First-principles data

At the AM05 level, an iron atom occupying a palladium lattice site in cubic TiPdNi4 (F-43m, cubic) (1 in 4) (remark: doubtful: it includes the strain energy of another functional's geometry) shows a substitution energy of 0.88 eV.
According to PET-MAD-S 1.6 (machine-learned potential), monoclinic ordered Ga0.6Al0.4P0.2As0.8 (Cm, monoclinic) has a Θ_D (elastic) of 360.5 K.